- pristine NiSi(010) in the Pnma setting with b as the smallest lattice parameter, surface Si atom (bonded to 4 Ni and Si, and to Si of the adsorbate; 0.1 Å above the adsorbate-free surface's top heavy atom) beside intact adsorbed SiHCl3, adsorbate coverage of 0.89 per nm²: r2SCAN+rVV10 (remark: the thin slab distorts; the surface is metastable, as it has a lower form; at best metastable, as a reacted form is lower) smallest bonded Si–Ni distance 2.28 Å, largest bonded Si–Ni distance 2.44 Å, d_Si-Si 2.49 Å, surface–adsorbate Si–Si bond distance 2.38 Å